Simulation summary

Compound & Symmetry & Functional & E$_{f}$ [eV/atom] \\
\hline
CuInW$_{2}$O$_{8}$ & C2/c & r2SCAN & -2.0 \\